Calculated properties

At the TM level, chalcopyrite BeGeN2 ((001) in-plane biaxial strain of +2.4%) shows a volume of 9 Å^3/atom.

At the DFT (PBEsol) level, Fr3LaF6 (space group I4/m, No. 87) shows an E_f of -3.2 eV/atom.

According to DFT (PBEsol), TiRuAl (space group Cmcm, No. 63) has a lowest optical-branch frequency at the BZ center (negative for an imaginary mode) of 125.1 cm-1.

According to HSE06 hybrid DFT, KBiIn2I5Cl (space group P1, No. 1) (remark: without LO-TO splitting) has a highest optical phonon frequency at Γ of 184 cm-1.

At the HSE06 hybrid DFT level, ordered In0.25Ga0.5Al0.25 (space group Pmmm, No. 47) shows a calculated bandgap of 0.0 eV.

At the DFT-LDA level, ordered Ga0.75In0.25As0.25Sb0.5P0.25 (space group Pm, No. 6) (remark: without LO-TO splitting) shows a highest optical phonon frequency at Γ of 348 cm-1.

According to DFT-LDA, HfRhCuAl (space group F-43m, No. 216) has a volume of 15 Å^3/atom.

According to DFT (PBEsol), Cs2HgPo2 (space group P-1) has a volume of 51 Å^3/atom.